First-principles data

## ScZr3In3 in #176
hybrid DFT (HSE06) results
computed band-gap energy: 0.00 eV